crystal, symmetry, theory, result
GaPoBr, Pnnm, r2SCAN+rVV10 shifted to the HSE06 gap, refractive index n along [100] at λ = 589 nm 3.00; refractive index nb at 589 nm 2.79; nc(589 nm) 3.55
EuLiO9P3, #2, r2SCAN shifted to the HSE06 gap, principal refractive index at 589 nm (30° from a) 1.60; principal index of refraction at λ = 589 nm with vibration direction 43° from c 1.62; index of refraction at 45° to the b-axis for a wavelength of 589 nm 1.64
B2Bi2O7Zn, #32, r2SCAN shifted to the HSE06 gap, refractive index n along [100] at λ = 589 nm 2.11; refractive index nb at 589 nm 2.06; nc(589 nm) 2.10
AmCl6Cs2, #139, r2SCAN+rVV10 shifted to the HSE06 gap, real part of the refractive index at 589 nm with the electric field perpendicular to c 1.58; nc(589 nm) 1.66
Cl3MoN, #2, r2SCAN+rVV10 shifted to the HSE06 gap, index of refraction at 35° to the b-axis for a wavelength of 589 nm 2.35; principal index of refraction at λ = 589 nm with vibration direction 43° from c 2.47; principal refractive index at 589 nm (11° from a) 2.62
Ag3TeS3Br, R3m, r2SCAN+rVV10 shifted to the HSE06 gap, real part of the refractive index at 589 nm with the electric field perpendicular to c 2.94; nc(589 nm) 2.67
Na7Co2O6, Cc, r2SCAN+U shifted to the HSE06 gap, "refractive index n along [100] at λ = 589 nm 1.73; refractive index nb at 589 nm 1.80; n(589 nm, E ⊥ ab) 1.86"
C24H24N2O8, #2, r2SCAN+rVV10 shifted to the HSE06 gap, index of refraction at 23° to the b-axis for a wavelength of 589 nm 1.55; principal refractive index at 589 nm (30° from a) 1.86; principal index of refraction at λ = 589 nm with vibration direction 27° from c 2.17
NOSbTh2, #119, r2SCAN shifted to the HSE06 gap, real part of the refractive index at 589 nm with the electric field perpendicular to c 3.05; nc(589 nm) 3.82
BiCaO6Ru, #163, r2SCAN shifted to the HSE06 gap, real part of the refractive index at 589 nm with the electric field perpendicular to c 3.23; nc(589 nm) 2.38
KPrP4O12, C2/c, r2SCAN shifted to the HSE06 gap, refractive index nb at 589 nm 1.60; principal refractive index at 589 nm (10° from a) 1.60; principal refractive index at 589 nm (axis nearly normal to the ab plane) 1.63
Na3CePu2S6, C2/m, r2SCAN shifted to the HSE06 gap, principal refractive index at 589 nm (axis nearly normal to the ab plane) 2.07; principal refractive index at 589 nm (4° from a) 2.33; refractive index nb at 589 nm 2.37
BaZnV2O7, P21/c, r2SCAN shifted to the HSE06 gap, "n(589 nm, E ⊥ ab) 1.98; refractive index nb at 589 nm 2.07; refractive index n along [100] at λ = 589 nm 2.09"
CdCl4Li2, #74, r2SCAN shifted to the HSE06 gap, refractive index n along [100] at λ = 589 nm 1.75; refractive index nb at 589 nm 1.76; nc(589 nm) 1.76
CeF4Li, #88, r2SCAN+U shifted to the HSE06 gap, real part of the refractive index at 589 nm with the electric field perpendicular to c 1.48; nc(589 nm) 1.51
HSe2Ta, #160, r2SCAN+rVV10 shifted to the HSE06 gap, real part of the refractive index at 589 nm with the electric field perpendicular to c 3.61; nc(589 nm) 3.21
BeCl4GaTl, #11, r2SCAN+rVV10 shifted to the HSE06 gap, "refractive index nb at 589 nm 2.03; refractive index n along [100] at λ = 589 nm 2.07; n(589 nm, E ⊥ ab) 2.08"
Cl2IrP, #156, r2SCAN+rVV10 shifted to the HSE06 gap, real part of the refractive index at 589 nm with the electric field perpendicular to c 2.76; nc(589 nm) 2.53
Li2(N2H4)(BH4)2, P212121, r2SCAN+rVV10 shifted to the HSE06 gap, refractive index n along [100] at λ = 589 nm 1.59; refractive index nb at 589 nm 1.59; nc(589 nm) 1.55
AgCsMgTe2, #119, r2SCAN+rVV10 shifted to the HSE06 gap, real part of the refractive index at 589 nm with the electric field perpendicular to c 2.61; nc(589 nm) 2.59
H4IrMgNa, #11, r2SCAN shifted to the HSE06 gap, principal index of refraction at λ = 589 nm with vibration direction 37° from c 2.18; principal refractive index at 589 nm (25° from a) 2.71; refractive index nb at 589 nm 2.83
AgBi2S6Sb, #146, r2SCAN+rVV10 shifted to the HSE06 gap, real part of the refractive index at 589 nm with the electric field perpendicular to c 3.42; nc(589 nm) 3.48
CrCs2I6Li, #164, r2SCAN+U+rVV10 shifted to the HSE06 gap, real part of the refractive index at 589 nm with the electric field perpendicular to c 2.40; nc(589 nm) 2.27
α-B2CuO6Sr2, -, r2SCAN shifted to the HSE06 gap, principal index of refraction at λ = 589 nm with vibration direction 27° from c 1.72; principal refractive index at 589 nm (54° from a) 1.74; refractive index nb at 589 nm 1.80